DFT results

bare W(110), reaction HfCp(NMe2)3 → Hf(C5H5)(NMe2)2* + NMe2* (HfCp(NMe2)3 = (cyclopentadienyl)tris(dimethylamido)hafnium) at a full inhibitor layer of butanal (bound by butanal → C4H7O* + ½ H2; 4.0 per nm²), 1.48 nm² cell, gas at 10 Pa / transition-state theory on r2SCAN+rVV10 (remark: not checked against measurements; from a constrained structure, not a true saddle; the final products' energy is unknown; the inhibitors move aside, over an unknown barrier; with estimated vibrations) / log10(r_net / s⁻¹) per site at 150 °C, competing reactions neglected: -43.0 / log10(r_net / s⁻¹) per site at 250 °C, competing reactions neglected: -36.2 / log10(r_net / s⁻¹) per site at 350 °C, competing reactions neglected: -31.5
SiCl2F2 on CsCl-type RuSi(110) terminated by both Ru and Si / rev-vdW-DF2 / adsorption-induced change in zero-point energy: 0.02 eV / sum of net atomic Bader charges over the adsorbate: -0.04 e / ΔWF on adsorption, 0.97 nm² per adsorbate: -0.12 eV / highest unscaled harmonic adsorbate frequency ω_max: 947 cm-1
4H-SiC (P63mc), Be on C's site, on the quasi-cubic site of C, net spin 3 μB at charge +1 and 2 μB at charge 0 / r2SCAN meta-GGA (remark: one charge is never the lowest (negative U); the same atoms are lower as another defect; the spin is unsure; such values missed their lab check) / E_rel (q = +1, from the q = 0 geometry): 0.41 eV / Huang–Rhys factor for lattice relaxation after the charge-state change 0 → +1, evaluated in charge state +1: 7.4 / effective mode energy in charge state +1, one-dimensional +1/0 configuration coordinate: 47 meV / E_rel (q = 0, from the q = +1 geometry): 0.42 eV / Huang–Rhys factor for lattice relaxation after the charge-state change +1 → 0, evaluated in charge state 0: 7.6 / effective mode energy in charge state 0, one-dimensional +1/0 configuration coordinate: 48 meV
Ru (P63/mmc), hydrogen atoms inserted at random interstitial positions, defect-to-lattice-site ratio 12.0:100 / r2SCAN on PBEsol geometries / electronic density of states at the Fermi energy, N(EF): 0.73 states/(eV atom)
a-In–Ga–Zn–O with cation ratio In:Ga:Zn = 1:1:4, O vacancy (charge +1; the missing O was bonded to 1 Ga and 3 Zn; nearest metals Ga at 1.7 Å, Zn at 1.7 Å, Zn at 2.2 Å, Zn at 2.6 Å and Zn at 2.9 Å) / r2SCAN meta-GGA (remark: not checked against measurements; a learned potential made the glass; this form is never the stable one in HSE06) / rms EPR linewidth ΔB_rms (whole pattern, In, Ga and H hyperfine structure): 93.2 mT / rms width of the whole ESR spectrum from In, Ga and H hyperfine coupling with the dominant nucleus omitted: 5.1 mT / participation ratio P of the spin distribution (~160-atom cell, whole cell = 1): 0.042
aqueous conversion of [Cu(OH)(H2O)5]²⁺ (octahedral, triplet) to [Cu(OH)(H2O)4]²⁺ (square pyramidal, triplet), stoichiometry completed with H₂O(l) / r2SCAN-D4/SMD//B3LYP-D4 with no outer waters (remark: not checked against measurements; a ligand is largely a radical, so the oxidation state is only formal) / ΔG° at 25 °C: -8.6 kJ mol⁻¹
one Pd atom on free-standing pristine monolayer InSe / r2SCAN+rVV10 (remark: this method missed its lab check) / E_sheet + E_free atom − E_sheet+atom at the most stable site: 4.18 eV / ETS − E_free atom for penetration through the sheet: -2.85 eV / E_f at the lowest-energy site (μ_Pd = bulk Pd): 0.26 eV / energy of the penetration transition state referenced to bulk Pd: 1.59 eV
Ti-doped monoclinic HfO2 (P21/c) with 6.25% of cation sites substituted, film constrained in plane to the (111) net of the polar phase, biaxially strained by -1%, own lowest-energy orientation, alloy modeled by one Hf30Ti2O64 SQS / GGA-PBEsol (remark: not checked against measurements; the monoclinic phase is strongly distorted) / shortest cell edge in the pseudocubic setting: 5.021 Å / intermediate pseudocubic lattice parameter: 5.133 Å / longest pseudocubic lattice parameter: 5.353 Å
Ag_6/h-BN monolayer, without surface reaction / HSE06+D3(BJ)//r2SCAN+rVV10 (remark: the same calculation in r2SCAN+rVV10 missed its lab check) / energy of the heaped or upright form less the flat-lying form: 0.18 eV
Si, vanadium at a substitutional site, charge 0, spin 1/2, about D2d symmetry, nucleus: Si with 4 Si at 2.36 Å, 5.94 Å from the atom with the most spin, mean of 4 alike / PBEsol on HSE06 geometries (remark: the ground state is unsure; not a gapped ground state in this method; sensitive to the k-mesh; the isotropic part lacks core polarization) / ²⁹Si a_iso: 2.16 MHz / anisotropic ²⁹Si hyperfine constant b (A∥ = a + 2b): 0.39 MHz
vacuum-separated Hf0.5Zr0.5O2 (110) slab containing 6 cation planes and constructed from the tetragonal structure (space group P42/nmc), 1 HF adsorbed on each side of the slab per 26 Å² cell, Hf and Zr on alternating planes, indexed to a 3.6 × 3.6 × 5.2 Å bulk cell / r2SCAN+rVV10 (remark: not checked against measurements; it may have no barrier to the lower form; only metastable) / surface stress fxx (x along the 5.06 Å cell edge, tensile > 0): 1.93 N/m / tension-positive surface stress at right angles to the cell's 5.06 Å side: 3.77 N/m / shear surface stress abs(f12) (axis 1 along the 5.06 Å lattice vector): 0.00 N/m
aqueous cleavage of the Si-H bond of Si-H on the dimer of a nine-atom cage cut from Si(100) and capped with H (a cluster model of silicon) by HF2⁻, 3 additional explicit H₂O, etchant at 1 mol L⁻¹, associative reaction path / B3LYP-D4/C-PCM (remark: this method missed its lab check) / ΔG at 25 °C from the lower to the upper of the two points defining the ωB97M-V barrier: 130.5 kJ mol⁻¹
MnO2 + Cl channel of gas-phase MnO2Cl dissociation / B2GP-PLYP-D3(BJ)//ωB97X-D3(BJ) (remark: not checked against measurements; a ground state's spin is unsure; spin-contaminated) / 0 K bond dissociation energy: 3.65 eV
an isolated pair of neutral Be and Mg atoms, lowest electronic state found, relative to the separate atoms / scalar-relativistic ωB97M-V (remark: not checked against measurements) / interaction energy ΔE_int at 0.6 Å: 102.2 eV / interaction energy ΔE_int at 0.7 Å: 63.11 eV / interaction energy ΔE_int at 0.8 Å: 41.35 eV / interaction energy ΔE_int at 0.9 Å: 28.77 eV / interaction energy ΔE_int at 1 Å: 21.11 eV / interaction energy ΔE_int at 1.1 Å: 16.12 eV
SF4 adsorbate on non-crystalline SiO2 with an areal density of 4.1 OH groups per nm², adsorbed without dissociation, 0.69/nm² / rev-vdW-DF2//r2SCAN+rVV10 (remark: the same calculation in r2SCAN+rVV10 missed its lab check; one small patch, and a learned potential made the glass; the surface is metastable, as it has a lower form) / adsorption energy E_ads (negative = exothermic): -0.55 eV
Pca2_1 ZrO2 (011) slab in vacuum (8 cation layers), P along c, 1 F⁻ added to the P+ surface and 1 H⁺ to the P− surface per 38 Å² / HSE06 on r2SCAN+rVV10 geometries (remark: not checked against measurements; rough, as the bare film leaves this phase) / HF uptake energy of the bare film, normalised to the number of charge pairs placed on its faces (negative if favourable): -1.161 eV
one V atom on free-standing monolayer 1H-MoSe2 with two Se vacancies, one in each face and as close as they can be / RPBE on r2SCAN+rVV10 geometries (remark: not checked against measurements; leaving the opening costs more) / penetration barrier through the sheet from the landing site: 1.59 eV
single P atom on a freestanding h-BN monolayer with one B vacancy / r2SCAN+rVV10 (remark: only between two bound sites, not for getting free; leaving the opening costs more) / zero-point correction to the barrier to pass through the sheet from where it lands: -0.01 eV
GaInZnO4 (R3m), Mg interstitial (Mg_i), ordered model, q = +2 / HSE06 hybrid DFT / d_Mg–Zn (3 nearest Zn): 2.43 Å / Mg–Zn bond-stretching stiffness for each of the 3 Zn atoms closest to Mg: 5.9 eV/Å²
gas-phase reaction SiMe3(NEt2) → SiHMe3 + EtN=CHMe / r2SCAN-D4//PBE0-D3(BJ) (remark: not checked against measurements) / ΔH(298 K) of reaction: 124.1 kJ mol⁻¹
gaseous CH3CH(CH2)NH2 / ωB97M-V//ωB97X-D3(BJ) (remark: not checked against measurements) / adiabatic electron affinity: 0.29 eV
interstitial H near the interface of amorphous ZrO2 on amorphous Al2O3, 5.8 Å into the amorphous ZrO2 from interface 2, bonded to 1 O at charge +1, bonded to 2 Zr at charge -1 / TASK (remark: one site in one model; the same calculation in HSE06 missed its lab check) / ε(+1/-1) − E_VBM, a-ZrO2: 3.25 eV
the gas-phase reaction Li(OMe) → LiH + HCHO / transition-state theory on CCSD(T)//PBE0-D3(BJ) (remark: not checked against measurements; the saddle lies below the separated products) / log10 of the high-pressure-limit rate constant in s⁻¹ at 200 °C: -7.9 / log10 of the high-pressure-limit rate constant in s⁻¹ at 300 °C: -3.5 / log10 of the high-pressure-limit rate constant in s⁻¹ at 400 °C: -0.4
the gas-phase reaction Sr(OtBu)2 → Sr(OH)(OtBu) + Me2C=CH2 / ωB97M-V//PBE0-D3(BJ) (remark: not checked against measurements) / ΔH(298 K) of reaction: 62.5 kJ mol⁻¹ / reaction free energy at 298 K and 1 bar: 10 kJ mol⁻¹ / reaction free energy at 500 K and 1 bar: -29 kJ mol⁻¹ / reaction free energy at 700 K and 1 bar: -67 kJ mol⁻¹
HCOOH adsorbed on Mo(110) precovered with 10.7 O per nm², 1.12 nm² cell / rev-vdW-DF2 (remark: the layer rearranges into a lower form than its reference) / sum of net atomic Bader charges over the adsorbate: 0.05 e / change in work function due to adsorption: -0.81 eV / highest unscaled harmonic adsorbate frequency ω_max: 3053 cm-1
bixbyite In2O3 (Ia-3), P interstitial (P_i), best-case growth conditions for incorporation, μ_P = -1.35 eV with the elemental standard state as zero / r2SCAN with HSE06 band edges + a hydrogenic model with r2SCAN's band mass (remark: a lower state may be missing; not checked against measurements) / charge-state +2 formation energy (EF at the VB maximum): -1.46 eV / charge-state +1 formation energy (EF at the VB maximum): 1.04 eV / charge-state 0 formation energy (EF at the VB maximum): 3.62 eV
clean C54-TiSi2(001) surface, reaction MoO2(acac)2 → MoO(acac)2* + O* (with further changes of bonds; MoO2(acac)2 = bis(acetylacetonato)dioxomolybdenum), 1.57 nm² supercell / r2SCAN+rVV10 (remark: not checked against measurements; other bonds change too; the slab has a lower form) / adsorbed-product state energy with respect to the isolated reactants: -6.27 eV
F + Nb system (two neutral atoms in free space), b = 0 trajectory on the lowest electronic state found, as a function of relative translational energy / scalar-relativistic Hartree-Fock (remark: not checked against measurements) / closest-approach distance at 1000 eV: 0.4528 Å / closest-approach distance at 3000 eV: 0.2959 Å
thermal ALD, film: Al3Ti, starting surface: Al3Ti(110), Al-terminated, pulse sequence: TiF4, Al(CH3)3, doses: 10 Pa for 2 s then 100 Pa for 10 s, with 5 s purges / a mean-field microkinetic model on r2SCAN+rVV10//rev-vdW-DF2 (worse than guessing on published processes) (remark: this model missed its lab check; saturation is unsure, as dense layers rebuild the surface; the cycles deposit an excess of the co-reactant's metal, with solid C favoured; the co-reactant alone keeps depositing its own metal; the outcome rests on a by-product's vapour pressure, which is very unsure) / net GPC (Al, 400 °C): 21 atoms/nm² / net GPC (Ti, 400 °C): 0.00 atoms/nm²
the gas-phase ion-pair formation e⁻ + MnI(CO) → Mn(CO)⁺ + I⁻ + e⁻ / r2SCAN-D4//ωB97X-D3(BJ) (remark: not checked against measurements) / thermochemical threshold Eth(0 K): 7.18 eV
2H-WSe2 (P63/mmc), Ti at the W position (Ti_W), 2H polytype, at the measured lattice, charge -2, atom: Se with 1 Ti at 2.52 Å and 2 W at 2.53 Å, 2.5 Å from the defect / r2SCAN meta-GGA / QTAIM atomic charge of Se in the ground state: -0.66 e / Se Bader charge variation ΔQ with respect to the perfect lattice: -0.12 e
beta-Si3N4 (P63/m), complex of P at the Si position and a H interstitial (P_Si–H_i), N↑ − N↓ equivalent to 1 μB at q = -1 and 0 μB at q = -2 / DD-r2SCAN + one-dimensional multiphonon theory with HSE06 coupling (remark: it has rearranged away from the named sites; one charge is never the lowest (negative U); such values missed their lab check badly, and real capture can be far faster) / electron capture cross-section σn at 300 K via direct multiphonon emission, defect charge q = -1 before capture: 5.1e-20 cm²